First-principles data

When Cd1 Sn1 Te3 in No. 160 is calculated with PET-OMat-S (machine-learned potential), the volume per atom is 30.8 Å³ per atom.

We ran HSE06 on an atomically thin sheet of Bi2 Sb2 Se3 Te3 and found that its electron affinity is 4.80 eV.